Simulation summary

compound; space group; method; result
triclinic KCuHF6; P1, no. 1; r2SCAN; "Cu NQCC (absolute value) 19.8 MHz; highest NQR transition frequency for Cu 9.91 MHz; zz component of the H electric-field-gradient tensor in its principal axis system 1.07 ×10²¹ V/m²; H-site field-gradient asymmetry parameter 0.22; H NQCC (absolute value) 0.074 MHz; highest NQR transition frequency for H 0.060 MHz"
hexagonal Hf3RhPd2Al3; P-62m, no. 189; r2SCAN; "Al NQCC (absolute value) 4.28 MHz; highest NQR transition frequency for Al 1.18 MHz"
RuSbTe; Pmn21; r2SCAN; "Sb NQCC (absolute value) 381 MHz; highest NQR transition frequency for Sb 105 MHz; zz component of the Te electric-field-gradient tensor in its principal axis system -11.7 ×10²¹ V/m²; Te-site field-gradient asymmetry parameter 0.22"
CaLa2Al2; Cmmm; r2SCAN; "La NQCC (absolute value) 32.7 MHz; highest NQR transition frequency for La 7.00 MHz; zz component of the Al electric-field-gradient tensor in its principal axis system -0.17 ×10²¹ V/m²; Al-site field-gradient asymmetry parameter 0.50; Al NQCC (absolute value) 0.603 MHz; highest NQR transition frequency for Al 0.173 MHz"
K3In(AsO4)2; C2/m; r2SCAN; "As NQCC (absolute value) 32.9 MHz; highest NQR transition frequency for As 17.3 MHz"
orthorhombic BaSrCuGe2Si; Fmmm, no. 69; r2SCAN; "Sr NQCC (absolute value) 6.16 MHz; highest NQR transition frequency for Sr 0.976 MHz; zz component of the Cu electric-field-gradient tensor in its principal axis system 6.21 ×10²¹ V/m²; Cu-site field-gradient asymmetry parameter 0.23; Cu NQCC (absolute value) 33.0 MHz; highest NQR transition frequency for Cu 16.7 MHz"
tetragonal Pd2ScO4; I4_1/a, no. 88; r2SCAN; "O NQCC (absolute value) 5.67 MHz; highest NQR transition frequency for O 1.65 MHz"
orthorhombic GaCr2Ti2S8; Imm2, no. 44; r2SCAN; "Cr NQCC (absolute value) 3.74 MHz; highest NQR transition frequency for Cr 1.87 MHz; zz component of the Ti electric-field-gradient tensor in its principal axis system 2.93 ×10²¹ V/m²; Ti-site field-gradient asymmetry parameter 0.48; Ti NQCC (absolute value) 17.5 MHz; highest NQR transition frequency for Ti 3.66 MHz"